With PBEsol, we obtain for Mg<sub>3</sub>TaNb<sub>2</sub>Pt<sub>6</sub> in Cmmm a longitudinal speed of sound in a polycrystal of 4.671 km/s, a transverse speed of sound in a polycrystal of 2.649 km/s and an elastic Debye temperature of 350.6 K. Calculations on KNaCaSn in F-43m with PET-MAD-S 1.6 (machine-learned potential) yield a longitudinal speed of sound in a polycrystal of 3.737 km/s, a transverse speed of sound in a polycrystal of 2.182 km/s and an elastic Debye temperature of 231.1 K. Calculations on RhPtZnSn in Pmmm with PBEsol yield a longitudinal speed of sound in a polycrystal of 4.539 km/s, a transverse speed of sound in a polycrystal of 2.170 km/s and an elastic Debye temperature of 292.4 K. With PET-MAD-S 1.6 (machine-learned potential), we obtain for NaLiAgP in F-43m a longitudinal speed of sound in a polycrystal of 4.363 km/s, a transverse speed of sound in a polycrystal of 2.162 km/s and an elastic Debye temperature of 284.2 K.